Simulation summary

Crystal, Case, Method, Remark, Result
interstitial H in the +1 charge state bonded to N at a (213̄0) 180° domain wall in wurtzite-phase AlN, "IDB* with kinks 2.5 u.c. apart, migration step = shift of the existing kinks, q = +1, A_wall = 123 Å² per defect", HSE06 on r2SCAN+rVV10 geometries, "not checked against measurements; uncorrected for its images' field, which can attract the wall", "binding energy of the defect to the domain wall, positive for attraction 0.541 eV; abs(E_domain 1 − E_domain 2) of the defect 0.000 eV"
Sn substituting for Zn at the 180° domain wall on (213̄0) in wurtzite ZnO, "IDB* with kinks 2.5 u.c. apart, migration step = shift of the existing kinks, q = +2, A_wall = 89 Å² per defect", r2SCAN on r2SCAN+rVV10 geometries, "not checked against measurements; uncorrected for its images' field, which can attract the wall", "binding energy of the defect to the domain wall, positive for attraction 0.294 eV; abs(E_domain 1 − E_domain 2) of the defect 0.000 eV"
polar orthorhombic Pca2₁ HfO₂ with Gd on an Hf site paired with a vacant O site at the 180° domain wall on (100), "tetragonal component reversed, polar layers kept in register, charge +1, sites (0, 0, 0) and (0.25, -0.25, 0.25) in fractional coordinates of the non-polar parent cell, O site coordination 3, 51 Å² of wall for each defect", PBEsol on r2SCAN+rVV10 geometries, "not checked against measurements; the wall slides freely from some places; uncorrected for its images' field, which can attract the wall", "binding energy of the defect to the domain wall, positive for attraction 1.294 eV"
polar orthorhombic Pca2₁ Hf₀.₅Zr₀.₅O₂ with Si on an Hf site paired with a vacant O site at the 180° domain wall on (100), "wall reversing the tetragonal pattern but preserving polar-layer alignment, cations ordered in alternating c planes, one defect pair per 51 Å² of wall, overall charge 0, nonpolar parent-cell positions (0, 0, 0) and (0.25, -0.25, 0.25), oxygen site with 3-fold coordination", r2SCAN+rVV10, not checked against measurements; the defect partly reverses its neighbours; the wall slides freely from some places, "binding energy of the defect to the domain wall, positive for attraction 0.192 eV"
a vacancy of O at the 180° domain wall on (010) in polar orthorhombic (Pca21) HfO2, "with the tetragonal pattern kept and the polar layers in register, at -1% biaxial strain across the polar axis, charge 0, defect at (0.25, 0.75, 0.25) of the non-polar parent's cell, 3-fold O site, one defect per 53 Å² of wall", LDA on r2SCAN+rVV10 geometries, not checked against measurements, "binding energy of the defect to the domain wall, positive for attraction 0.060 eV; abs(E_domain 1 − E_domain 2) of the defect 0.000 eV"
vacancy on the O sublattice at the 180° ferroelectric domain wall on (100) in polar orthorhombic (Pca2₁) ZrO₂, "tetragonal order reversed, polar layers in registry, q = 0 e, defect site (0.25, 0.25, 0.25) referred to the non-polar parent cell, O site with CN = 4, 1 defect / 51 Å² of wall", LDA on r2SCAN+rVV10 geometries, not checked against measurements, "binding energy of the defect to the domain wall, positive for attraction 0.119 eV; abs(E_domain 1 − E_domain 2) of the defect 0.003 eV"
Ce substituting for Zn at the 180° domain wall on (213̄0) in wurtzite ZnO, "IDB* with kinks 2.5 u.c. apart, migration step = shift of the existing kinks, q = +2, A_wall = 89 Å² per defect", PBEsol on r2SCAN+rVV10 geometries, "not checked against measurements; one structure has almost no gap; uncorrected for its images' field, which can attract the wall", "binding energy of the defect to the domain wall, positive for attraction 0.270 eV; abs(E_domain 1 − E_domain 2) of the defect 0.001 eV"
Y in place of Ga at the 180° domain wall on (11-20) in wurtzite GaN, "the armchair inversion boundary, charge 0, one defect per 114 Å² of wall", LDA on r2SCAN+rVV10 geometries, not checked against measurements, "binding energy of the defect to the domain wall, positive for attraction 0.144 eV; abs(E_domain 1 − E_domain 2) of the defect 0.000 eV"